Computed values

| Crystal | Symmetry | System | Functional | Remark | Result |
|---|---|---|---|---|---|
| vapor-phase BH3 addition to OsO4 producing OsH(O)3(BH2O) | - | - | CCSD(T)//ωB97X-D3(BJ) | not checked against measurements; DFT didn't confirm the whole path; its basis overbinds saddles with such heavy atoms, so the barrier is probably too low | transition-state enthalpy at 298 K (relative to the separated reactants, singlet path, step 2 of 2) -12.5 kJ/mol |
| bare Si(100) in the p(2×2) buckled-dimer reconstruction | - | O atom (bonded to H and C, and to Si of the surface) of intact adsorbed EtOH, 0.85 nm⁻² coverage | r2SCAN ΔSCF on r2SCAN+rVV10 geometries | - | core-level O 1s binding energy (from the vacuum level of the adsorbate-free surface, calibrated to one measured line) 539.88 eV |
| gas-phase dissociative electron attachment e⁻ + SiMe2(NHMe) → SiMe2 + NHMe⁻ | - | - | PBE0-D3(BJ)//ωB97X-D3(BJ) | not checked against measurements | thermochemical threshold energy at 0 K 2.96 eV |
| hydrolytic cleavage of the yttrium–oxygen bond of the Y2O3 model compound Y(OH)F(H2O)-OY(OH)2(H2O) by H3O⁺ in aqueous acid | - | reactants plus 3 explicit H2O, etchant conc. 1 M, hydrolysis route | PBE0-D3(BJ)/SMD//B3LYP-D4 | this method missed its lab check; includes the metal's uptake of water; the metal may hold too few waters; forms with a further bridge, which can be much lower, were left out | Gibbs energy of the reactant complex relative to the separated reactants (25 °C) -104.6 kJ/mol; Gibbs energy of the transition state relative to the separated reactants (Y-O breaks, 25 °C) -60.2 kJ/mol; Gibbs energy of the product complex relative to the separated reactants (25 °C) -76.0 kJ/mol |
| amorphous InGaZnO4 | - | O atom (bonded to 2 In, 1 Ga and 1 Zn; 2.80 Å from the defect) at an O vacancy holding one H (charge +1; as H on metal; the missing O was bonded to 1 In, 2 Ga and 1 Zn; nearest metals Ga at 1.8 Å, Zn at 2.1 Å, In at 2.3 Å, Ga at 2.3 Å and Ga at 3.4 Å) | HSE06 on r2SCAN geometries | such values missed their lab check; a learned potential made the glass | quadrupole coupling C_Q of ¹⁷O -2.24 MHz |
| the aqueous oxidation of the In-Sb bond of InCl2(H2O)-SbH2 (a cluster model of InSb) by Br2 | - | 3 further explicit waters, etchant at 1 mol/L, one-step oxidation | ωB97M-V/C-PCM//B3LYP-D4 | this method missed its lab check; in ωB97M-V/SMD it lies below a neighboring minimum, so is no barrier from that side; includes the metal's uptake of water; the metal may hold too few waters | Gibbs energy of the transition state relative to the separated reactants (In-Br forms, Sb-Br forms, In-Sb breaks and Br-Br breaks, 25 °C) 39.7 kJ/mol |
| adsorbate-free Mo(110) | - | N atom (bonded to 2 H and C, and to Mo of the surface) of intact adsorbed BuNH2, 0.89 nm⁻² coverage | r2SCAN ΔSCF on r2SCAN+rVV10 geometries | its lab check passed, but had no case like this | core-level N 1s binding energy (from the Fermi level, calibrated to one measured line) 399.99 eV |
| SiO2(101) surface (α-cristobalite) bearing 4.9 OH/nm² as single silanols | - | reaction O-SiMe2(NMe2)* + H → O-SiMe2(NMeCH2)* + H2 (hydrogen abstraction by a radical; following O-H* + SiMe2(NMe2)2 → O-SiMe2(NMe2)* + HNMe2; the grafted Si is bonded to one O of the surface), lateral cell area of 1.63 nm² | HSE06-D3(BJ)//r2SCAN+rVV10 | not checked against measurements | activation barrier (from the adsorbed state) 0.12 eV; transition-state energy (relative to the separated reactants) 0.17 eV; reverse barrier (from the adsorbed products) 0.50 eV; overall barrier (largest rise from any state to a later one, desorption included) 0.17 eV |
| WF6 + Si → WF5 + SiF reaction with all species adsorbed on W(110) | - | - | rev-vdW-DF2 | - | W-F distance in the transition state (breaking bond) 2.07 Å; F-Si distance in the transition state (forming bond) 1.99 Å; magnitude of the transition state's imaginary frequency (rigid slab) 119 cm-1; net Bader charge on the adsorbate in the transition state -0.97 e; zero-point correction to the forward barrier -0.03 eV |
| bixbyite In2O3 | Ia-3 | complex formed by an O vacancy defect and the H interstitial, total spin moment of 1 μB in the +2 charge state and 0 μB in the +1 charge state, with a metastable structure in the +2 charge state | r²SCAN | one charge is never the lowest (negative U); the pair isn't bound at some charges | mass-weighted displacement ΔQ between the charge states (+2/+1) 5.00 amu^½ Å; largest displacement of an atom between the charge states (+2/+1) 1.70 Å |
| TiN(111) ending in a complete oxygen layer at the would-be nitrogen sites, with every third O atom bonded to H | - | reaction O-H* + Ru(EtCp)(NC4H4) → O-Ru(NC4H4)* + EtCpH (Ru(EtCp)(NC4H4) = (ethylcyclopentadienyl)(pyrrolyl)ruthenium), 0.93 nm² supercell, gas pressure 10 Pa | transition-state theory on r2SCAN+rVV10 | this method missed its lab check on sticking probabilities; the path was followed in a higher electronic state; with estimated vibrations | log10 of the prefactor of the reaction from the adsorbed state in s⁻¹ (250 °C) 13.6; log10 of the rate constant of the reaction from the adsorbed state in s⁻¹ (250 °C) -10.0 |
| hexagonal GaN | - | complex formed by a Ge-on-Ga substitution and a Ga vacancy defect, charge -1, spin 1/2, about Cs symmetry, nucleus: N with 3 Ga at 1.85 to 1.86 Å, 3.49 Å from the atom with the most spin, mean of 2 alike | HSE | - | principal ¹⁴N hyperfine value (smallest in size) 1.49 MHz; principal ¹⁴N hyperfine value (middle in size) 1.51 MHz; principal ¹⁴N hyperfine value (largest in size) 5.65 MHz; core-polarization part of the isotropic ¹⁴N hyperfine coupling -1.30 MHz |